| Crystal | Space group | Case | Theory | Result |
|---|---|---|---|---|
| PaCo4In | F-43m | - | DFT-r2SCAN | largest local moment 1.34 μ_B; magnetisation μ_0M 0.54 T; absolute DOS spin polarization at E_F 39 % |
| AcSCl | R-3m | (0001) surface | r2SCAN+rVV10 | ionization potential 6.07 eV |
| Ho5Si2B8 | P4/mbm | - | DFT-r2SCAN | G 109 GPa; E-modulus 258 GPa |
| Ni8FeO9 | I4/mmm | - | r2SCAN+U | ΔH_f -1.25 eV per atom |
| La2Co2Si2I | P-4m2 | - | DFT-r2SCAN | largest local moment 0.90 μ_B; magnetisation μ_0M 0.00 T; absolute DOS spin polarization at E_F 0.00 %; FM stabilisation energy against the most favourable competing order -21.9 meV per magnetic atom |
| Pd3Pt3Sn2 | P63/mmc | - | DFT-r2SCAN | mean atomic volume 16.2 Å³/atom |
| Cs3Ba7N | P4/mbm | - | DFT-PBEsol | mean atomic volume 62.0 Å³/atom |
| Ag2CdSiSe3S | Cm | - | r2SCAN+rVV10 | total magnetic moment per atom 0.00 μB per atom |
| FeCoPd | P4mm | - | DFT-r2SCAN | total magnetic moment per atom 1.73 μB per atom |
| FeB-type YPt | Pnma | - | DFT-PBEsol | G 38 GPa; E-modulus 102 GPa |
| Mg4Rh4Pt3Ge6 | Pm-3n | - | DFT-r2SCAN | compression modulus 151 GPa |
| TiTa3Re4 (10-10) | R-3m | - | DFT-r2SCAN | surface energy σ 3.60 J/m² |